First-principles data

Crystal, Space group, System, Theory, Remark, Surface energy σ [J/m²]
orthorhombic Ca3Ir2Zn3, Cmcm, "(001) face, 22.2 Å slab", HISS, doubtful: it includes the strain energy of another functional's geometry, 0.84
orthorhombic BaZn2, Imma, "(110) face, 4.2 Å slab", r2SCAN, doubtful: it includes the strain energy of another functional's geometry, 0.54
ZrTiPd2, P4/mmm, "(110) surface, 8.7 Å film", SevenNet-l3i5 (machine-learned potential), -, 1.11
trigonal Cr2Al, P-3m1, "(10-10) face, 10.5 Å slab", PBEsol, -, 3.39
tetragonal Ni3ZnAl2, P4/mmm, "(110) face, 6.1 Å slab", PBEsol, -, 1.77
rhombohedral InAl3As3Sb, R3m, "(11-20) face, 6.3 Å slab", r2SCAN, -, 0.71
trigonal LaYZn2In2, P-3m1, "(11-20) face, 9.3 Å slab", PET-MAD-S 1.6 (machine-learned potential), -, 1.18
hexagonal Ti4InGeC2, P-6m2, "(11-20) face, 4.6 Å slab", r2SCAN+SOC, doubtful: it includes the strain energy of another functional's geometry, 2.31
monoclinic Ba2Bi2S5, C2/m, "(100) face, 11.8 Å slab", HISS+SOC, doubtful: it includes the strain energy of another functional's geometry, 0.20
Ba2SnBi2, Immm, "(001) surface, 10.2 Å film", HSE06, doubtful: it includes the strain energy of another functional's geometry, 0.66
orthorhombic Ca2Au2Cu, Immm, "(100) face, 6.3 Å slab", TM, doubtful: it includes the strain energy of another functional's geometry, 1.10
tetragonal YPt3As, I4mm, "(100) face, 4.0 Å slab", PBEsol, -, 1.38
trigonal PtCoGe, P3m1, "(11-20) face, 4.0 Å slab", HSE06, doubtful: it includes the strain energy of another functional's geometry, 0.71
monoclinic MoIr5, C2/m, "(100) face, 12.2 Å slab", HSE06, doubtful: it includes the strain energy of another functional's geometry, 3.30
monoclinic V10Co, C2/m, "(110) face, 7.7 Å slab", HSE06, doubtful: it includes the strain energy of another functional's geometry, 2.92
ZnTiF6, R-3, "(11-20) surface, 13.3 Å film", r2SCAN, doubtful: it includes the strain energy of another functional's geometry, 0.84